crystal & system & method & remark & Gibbs free energy at 25 °C of the upper point relative to the lower point (points taken from the ωB97M-V barrier) [kJ/mol] \\
\hline
the aqueous oxidation of the Si-Ge bond of SiH2(OH)-GeH3 (a cluster model of SiGe) by H2O2 with F⁻ & 3 further explicit waters, etchant at 1 mol/L, its parts already together, multistep oxidation & B3LYP-D4/C-PCM & this method missed its lab check; ωB97M-V's barriers for Ge and SiGe are far above those from measured etch rates & 58.4 \\
Sn-N bond breaking by aqueous HCl etchant on surface-oxidized Sn nitride (surface cluster model SnF$_{3}$-NHSn(OH)$_{3}$) & explicit solvation by 3 extra waters, 1 molar etchant in preassociated form, bond from metal to entering group formed first & B3LYP-D4/C-PCM & this method missed its lab check; rough, as its top isn't a saddle; the metal has fewer neighbors than in many solids, so may react far more easily than its film; the metal may hold too few waters; ωB97M-V's barriers on metals are below measured ones; forms with a further bridge, which can be much lower, were left out & 89.1 \\
cleavage of the Si–O bond of a Si(OH)$_{2}$-O unit in the ring cluster Si(OH)$_{2}$O(SiH$_{2}$O)$_{3}$ (modelling SiO$_{2}$) by H$_{2}$F$_{3}$⁻ in aqueous solution & associative pathway, 3 additional explicit waters, etchant concentration 1 mol/L & B3LYP-D4/C-PCM & this method missed its lab check & 55.5 \\
the aqueous cleavage of the Si-N bond of Si(NHSiH3)2(NH2)-NHSiH3 (a cluster model of silicon nitride) by OH⁻ with N(CH3)4⁺ & 3 further explicit waters, etchant at 1 mol/L, its parts already together, associative path & B3LYP-D4/C-PCM & this method missed its lab check; ωB97M-V's Si-N barriers are far below those from measured etch rates & 55.1 \\
attack of HF$_{2}$⁻ in water that breaks the Si-Si bond of Si(OSiH$_{3}$)(SiH$_{3}$)$_{2}$-SiH$_{3}$ (a model cluster for native-oxide-covered silicon) & associative pathway, 3 additional explicit waters, etchant concentration 1 mol/L & B3LYP-D4/C-PCM & this method missed its lab check & 102.9 \\
aqueous cleavage of the Si-N bond of SiCl(OH)2-NHSiH3 (a cluster model of nitride with leftover Cl) by H2F3⁻ & associative pathway, 3 additional explicit waters, etchant concentration 1 mol/L & B3LYP-D4/C-PCM & this method missed its lab check; ωB97M-V's Si-N barriers are far below those from measured etch rates & 41.9 \\
Si-Si bond cleavage in Si(OH)$_{3}$-SiH$_{2}$F (a cluster model of silicon) by HF in aqueous solution & associative pathway, 3 additional explicit waters, etchant concentration 1 mol/L & B3LYP-D4/C-PCM & this method missed its lab check & 87.1 \\
Si–Ge bond cleavage in Si(GeH$_{3}$)(OH)$_{2}$-GeH$_{3}$ (a cluster model of SiGe) by HF in aqueous solution & associative pathway, 2 additional explicit waters, etchant concentration 1 mol/L & B3LYP-D4/C-PCM & this method missed its lab check; ωB97M-V's barriers for Ge and SiGe are far above those from measured etch rates & 80.7 \\